Computed values

- Al5InN5As (P3m1), substitutional silicon on the nitrogen site (site 1 of 5), 1/15 substitution: PET-OMat-S (machine-learned potential) substitution energy 4.5 eV